Calculated properties

Formula  Case  Method  Remark  Result
reaction Mo(CH2CHCH2)Cp(CO)2* + H* → Mo(CH2CHCH2)(CO)2* + CpH* on Mo(321)  -  optB88-vdW//rev-vdW-DF2  this method puts whole depositions too far uphill  reaction energy (each species adsorbed separately) -0.48 eV
amorphous phase of In-Ga-Zn-O with 3:1:1 cation stoichiometry  Zn atom (bonded to 4 O; 2.71 Å from the defect) at interstitial H (charge -1; as a hydroxyl; nearest metals Ga at 2.4 Å, Zn at 2.7 Å, Ga at 2.8 Å, Zn at 2.8 Å and Zn at 3.0 Å)  DFT (r2SCAN)  not checked against measurements; a learned potential made the glass; it may ionize in a larger cell; metals trap two of the electrons, and in HSE06 such forms are almost never as stable as charge +1; includes a lasting rearrangement of the glass; without the cell's charged background, about 0.2 eV higher per unit of positive charge; with the core hole its sign may differ  initial-state Zn 1s binding-energy shift (relative to its element's mean in the defect-free film) 0.23 eV; initial-state Zn 1s binding-energy shift (relative to the same atom without the defect) 0.38 eV
amorphous Ga-Zn oxide (Ga:Zn = 1:5)  O atom (bonded to 1 Ga and 3 Zn; 3.00 Å from the defect) at interstitial H (charge -1; as H on metal; nearest metals Zn at 1.6 Å, Zn at 1.8 Å, Zn at 1.9 Å, Zn at 3.3 Å and Zn at 3.4 Å)  HSE06 on r2SCAN geometries  such values missed their lab check; a learned potential made the glass; usually not the lowest form at this charge  quadrupole coupling C_Q of ¹⁷O -2.94 MHz
a free-standing (-101) film of 8 cation layers cut from monoclinic (P21/c) ZrO2  with 3 × (O added as a peroxide) on each face per 35 Å² cell  r2SCAN+rVV10  not checked against measurements  surface stress along the cell's 5.23 Å edge (positive if tensile) -0.64 N/m; surface stress perpendicular to the cell's 5.23 Å edge (positive if tensile) 1.51 N/m; magnitude of the shear surface stress along the cell's 5.23 Å edge 0.01 N/m